At the r2SCAN level, cesium tetrachlorocuprate(II) (Cs2CuCl4) (Pnma, No. 62) shows a bulk modulus B_0 of 14 GPa. Experimentally, it has a bulk modulus of 15 GPa.